DFT results

HSE06+D3(BJ) predicts that a lead dopant on an arsenic site (PbAs) in arsenic trioxide (As2O3) [No. 5] (1 out of 12) has a substitution energy E_sub of 2.1 eV.
r2SCAN predicts that Sb substituting for S in WMoSSe3 [Pmm2] (1 in 8) (remark: doubtful: it includes the strain energy of another functional's geometry) has a substitution energy E_sub of 2.6 eV.